Calculated properties

According to GGA-PBE, Ga5P2As3 (I-4m2) (-2.4% biaxial strain in the (001) plane, other dimensions held) has a hole effective mass (harmonic mean over directions) of 0.124 m0, an energy difference ΔE with respect to the unstrained lattice of 13.31 meV per atom and an average in-plane stress (tensile positive) of -4.130 GPa.
At the GGA-PBE level, BaCaF4 (R-3m) (on the lattice of SrCaF4) (remark: doubtful) shows a hole effective mass (harmonic mean over directions) of 4.375 m0.
At the rSCAN level, ZrSiC$_2$ (R3m) (+1.6% uniaxial strain along [0001]) shows a hole effective mass (harmonic mean over directions) of 0.770 m0.
At the GGA-PBEsol level, SnSiC$_2$ (P3m1) shows a hole effective mass (harmonic mean over directions) of 0.513 m0, a VRH shear modulus G of 117.3 GPa, a polycrystalline Young's modulus (Hill) of 286.1 GPa, a single-crystal elastic constant C11 of 339.1 GPa and a single-crystal elastic constant C12 of 92.98 GPa.
According to GGA-PBE, NaLaZr2O6 (Cmmm) (remark: doubtful) has a hole effective mass (harmonic mean over directions) of 1.589 m0.
At the DFT-LDA level, the scandium gallium nitride ScGaN$_2$ (Cm) (-2.25% biaxial strain in the (001) plane, other dimensions held) shows a hole effective mass (harmonic mean over directions) of 0.531 m0, an energy difference ΔE with respect to the unstrained lattice of 15.70 meV per atom and an average in-plane stress (tensile positive) of -9.467 GPa.
According to GGA-PBEsol, NaCl-type sodium iodide (-3% uniaxial strain along [111]) has a hole effective mass (harmonic mean over directions) of 0.722 m0, an energy difference ΔE with respect to the unstrained lattice of 1.719 meV per atom and a longitudinal stress in uniaxial tension (+) or compression (−) of -0.520 GPa.
At the LAK level, arsenic(III) iodide (R$\bar{3}$) (+1% uniaxial strain along [1-100]) shows a hole effective mass (harmonic mean over directions) of 1.744 m0.
According to GGA-PBEsol, the calcium lead titanium oxide CaPbTi$_2$O$_6$ (P4mm) (+2.4% uniaxial strain along [110], other dimensions held) has a hole effective mass (harmonic mean over directions) of 0.882 m0, an energy difference ΔE with respect to the unstrained lattice of 5.633 meV per atom and a longitudinal stress in uniaxial tension (+) or compression (−) of 6.555 GPa.
According to PW91, CdZnSi$_2$O$_6$ (R3) (remark: doubtful) has a hole effective mass (harmonic mean over directions) of 2.088 m0.
According to GLLB-SC, SnSi$_2$O$_6$ (C2) (at 16 GPa) (remark: doubtful) has a hole effective mass (harmonic mean over directions) of 1.658 m0.
At the GGA-PBE level, the lanthanum scandium aluminum oxide LaScAl$_2$O$_6$ (R32) shows a hole effective mass (harmonic mean over directions) of 1.010 m0.
At the GGA-PBEsol level, the magnesium mercury indium sulfide MgHgIn$_4$S$_8$ (F$\bar{4}$3m) (+1.5% biaxial strain in the (110) plane) shows a hole effective mass (harmonic mean over directions) of 1.023 m0, an energy difference ΔE with respect to the unstrained lattice of 3.667 meV per atom and an average in-plane stress (tensile positive) of 1.715 GPa.
According to AM05, the tin tungsten oxide SnWO$_5$ (Cc) (-1% uniaxial strain along [010]) (remark: doubtful) has a hole effective mass (harmonic mean over directions) of 8.943 m0.
According to GGA-PBE, the magnesium zinc gallium oxide MgZnGa$_4$O$_8$ (F$\bar{4}$3m) (+2.4% biaxial strain in the (110) plane) (remark: doubtful) has a hole effective mass (harmonic mean over directions) of 2.019 m0.
At the SCAN level, the rubidium tin arsenide Rb$_2$SnAs$_2$ (Ibam) shows a hole effective mass (harmonic mean over directions) of 1.173 m0.
At the GGA-PBEsol level, RbKCd2F6 (P4/mmm) (on the lattice of RbKHg2F6) (remark: doubtful) shows a hole effective mass (harmonic mean over directions) of 1.085 m0.
According to PBE+D3(BJ), SbVBr$_8$ (P2) (remark: doubtful: the gap is so narrow that the bands may be inverted) has a hole effective mass (harmonic mean over directions) of 0.796 m0.
At the GGA-PBEsol level, Cu$_2$PbGeS$_4$ (I$\bar{4}$) (+2.4% biaxial strain in the (001) plane, other dimensions held) shows a hole effective mass (harmonic mean over directions) of 0.847 m0, an energy difference ΔE with respect to the unstrained lattice of 10.14 meV per atom and an average in-plane stress (tensile positive) of 3.024 GPa.
At the r²SCAN level, AlB3N2As2 (Pmm2) shows a hole effective mass (harmonic mean over directions) of 0.360 m0.
According to PW91, WMoSe$_2$Te$_2$ (P$\bar{6}$m2) has a hole effective mass (harmonic mean over directions) of 0.640 m0.
At the DFT-LDA level, the sodium silver copper fluoride NaAgCuF$_4$ (Pc) (remark: doubtful) shows a hole effective mass (harmonic mean over directions) of 5.023 m0.
According to mBJ, rutile-type vanadium(II) fluoride (-1% biaxial strain in the (001) plane) has a hole effective mass (harmonic mean over directions) of 4.410 m0 and a maximum spin magnetic moment on a single atom of 2.759 μ_B.
At the r²SCAN level, Y$_2$Se$_2$HI (Pmm2) shows a hole effective mass (harmonic mean over directions) of 1.264 m0.